{"compound": "orthorhombic CdBaO2", "space_group": "Pnma, no. 62", "system": "(001) slab, film thickness 6.0 Å", "method": "r2SCAN meta-GGA", "surface energy [J/m2]": 0.90}
{"compound": "orthorhombic Al2Ca2O5", "space_group": "Ima2, no. 46", "method": "MACE-MPA-0+D3(BJ) (machine-learned potential)", "energy of formation [eV/atom]": -3.28, "expt.": "Al2Ca2O5 (phase not stated): formation enthalpy = -707 kcal/mol (298 K)"}
{"compound": "Fe5Co3B8", "space_group": "Cm", "system": "Zn substituting for Co (site 1 of 2), 1 in 6", "method": "r2SCAN meta-GGA", "remark": "doubtful", "lattice constant a [Å]": 10.90, "lattice constant b [Å]": 5.878, "lattice constant c [Å]": 3.994, "mean distance from the doped site to its 7 nearest neighbours [Å]": 2.242, "change in volume per atom [%]": 1.714}
{"compound": "monoclinic GaAl5In2P6Sb2", "space_group": "Cm, no. 8", "method": "r2SCAN meta-GGA", "density [g/cm³]": 3.759, "mean distance to the nearest neighbour [Å]": 2.434, "lattice constant a [Å]": 27.70, "lattice constant b [Å]": 4.057, "lattice constant c [Å]": 7.019, "β of the conventional cell [°]": 104.7}
{"compound": "orthorhombic Rh3GeBi2", "space_group": "Cmc2_1, no. 36", "system": "(100) slab, film thickness 17.4 Å", "method": "r2SCAN+SOC", "remark": "doubtful: it includes the strain energy of another functional's geometry", "surface energy [J/m2]": 0.71}
{"compound": "tetragonal PbLi2GeSe4", "space_group": "I-42m, no. 121", "method": "DFT (PBEsol)", "remark": "without LO-TO splitting", "top optical phonon [cm-1]": 370}
{"compound": "monoclinic RhLaGe", "space_group": "C2/m, no. 12", "method": "r2SCAN meta-GGA", "lattice constant a [Å]": 11.52, "lattice constant b [Å]": 4.431, "lattice constant c [Å]": 5.366, "density [g/cm³]": 7.803, "mean distance to the nearest neighbour [Å]": 2.570, "β of the conventional cell [°]": 102.2}
{"compound": "rhombohedral ScY3La3Se8", "space_group": "R-3m, no. 166", "system": "neutral antisite Sc on the Se sublattice (5-fold site), 30-site supercell, all Δμ = 0 relative to the elemental phases", "method": "PET-OMat-S (machine-learned potential)", "defect formation energy [eV]": 4.22}
{"compound": "orthorhombic BiGaO4", "space_group": "Cmmm, no. 65", "method": "r2SCAN meta-GGA", "energy of formation [eV/atom]": -1.38}
{"compound": "tetragonal ordered CoGa0.2Al0.8", "space_group": "P4/mmm, no. 123", "system": "(110) slab, film thickness 8.0 Å", "method": "DFT-LDA", "computed band gap [eV]": 0.00}
{"compound": "kutnohorite MnCaC2O6", "system": "Bi dopant on a Ca site, substituted fraction x = 1/4", "method": "LAK", "remark": "doubtful: it includes the strain energy of another functional's geometry", "substitution energy [eV]": 7.53}
{"compound": "hexagonal Sb2Te", "system": "S dopant on a Te site (3-fold site), substituted fraction x = 1/12", "method": "r2SCAN+D3(BJ)", "lattice constant a [Å]": 4.287, "lattice constant c [Å]": 17.77, "mean distance from the doped site to its 3 nearest neighbours [Å]": 2.694, "change in volume per atom [%]": -0.954}
{"compound": "Ta2Si", "space_group": "I4/mcm", "system": "Pd substituting for Si, 1 in 8", "method": "optB88-vdW", "density of states within about 0.4 eV of the Fermi level [states/eV per atom]": 0.607}
{"compound": "tetragonal Zr2Hf3C2N3", "space_group": "I4mm, no. 107", "system": "(110) slab, film thickness 9.1 Å", "method": "r2SCAN+SOC", "work function [eV]": 2.54}
{"compound": "RbHg", "space_group": "P-1", "method": "r2SCAN meta-GGA", "density [g/cm³]": 5.564, "mean distance to the nearest neighbour [Å]": 3.367, "lattice constant a [Å]": 6.926, "lattice constant b [Å]": 7.261, "lattice constant c [Å]": 7.395, "mean distance from Rb to its 13 nearest neighbours [Å]": 4.096}
{"compound": "monoclinic Fe4TeSe3S4", "space_group": "Cm, no. 8", "method": "PET-OMat-S (machine-learned potential)", "volume [Å³/atom]": 15.9}